Simulation summary

Calculations on monoclinic Ni4Fe3 (C2/m) with DFT (PBE) yield a formation energy per atom of -0.02 eV per atom.

With DFT-LDA, we obtain for monoclinic ordered Al0.125In0.125Ga0.75As (Pm) a mh* (harmonic average over directions) of 0.080 m₀ and an enthalpy of mixing ΔH_mix from the R3m end members InGa3As4 and AlGa3As4 of -1.382 meV/atom.